DFT results

monoclinic HfScB4 (31-1) in C2/m, No. 12 by PBEsol -> surface energy γ 3.0 J m⁻²
tetragonal W4Ta5B2 (103) in P4/mbm, No. 127 by r2SCAN -> surface energy γ 3.0 J m⁻²
rhombohedral Mo2Li3N4 (0001) in R-3m, No. 166 by r2SCAN -> surface energy γ 0.2 J m⁻²
triclinic Hf2ON2 (-311) in P1, No. 1 by r2SCAN+rVV10 -> surface energy γ 1.8 J m⁻²
orthorhombic ordered OsGa2.5Al0.5 (110) in Cmm2, No. 35 by r2SCAN -> surface energy γ 1.7 J m⁻²
cubic ordered Ba1.5Sr0.5ScTaO6 (100) in Pn-3m, No. 224 by r2SCAN -> surface energy γ 1.2 J m⁻²
orthorhombic ZnSi3P2 (001) in Cmc2_1, No. 36 by r2SCAN (remark: may be polar) -> surface energy γ 0.8 J m⁻²
ZnSi2C2 in R-3m, (0001) surface by r2SCAN -> surface energy γ 1.2 J m⁻²
tetragonal In2CsSbAs (001) in I4mm, No. 107 by r2SCAN -> surface energy γ 0.2 J m⁻²
ZnSb2 in I-42d, (103) surface by r2SCAN+rVV10 -> surface energy γ 0.5 J m⁻²
Ag2Mg5Cd3I18 in P321, (02-21) surface by r2SCAN+rVV10 (remark: perhaps lowered by a distortion) -> surface energy γ 0.2 J m⁻²
FeSi2 in P4/mmm, (100) surface by r2SCAN -> surface energy γ 1.9 J m⁻²
AgCu2Sc3Se6 in P2/m, (101) surface by r2SCAN -> surface energy γ 0.5 J m⁻²
triclinic CsW2NO2F14 (010) in P-1, No. 2 by r2SCAN+rVV10 -> surface energy γ 0.3 J m⁻²
tetragonal Sc9ZnN10 (210) in P4/m, No. 83 by r2SCAN -> surface energy γ 1.5 J m⁻²
tetragonal BeZnS2 (112) in P-4m2, No. 115 by r2SCAN+rVV10 -> surface energy γ 0.7 J m⁻²